Ru_Cu at the θ-CuAl2(001)/TiN(001) CSL interface with Al termination of the θ-CuAl2, one solute atom per 0.72 nm², matched at 1:4 surface cells, rotated by 0°, TiN strained by 0.3% and 0.3% / r2SCAN (remark: not checked against measurements; an idealized interface, with no sites tried inside the TiN) / substitutional-solute segregation energy to the CuAl2 fracture surface from bulk CuAl2 (negative for favorable segregation): -0.30 eV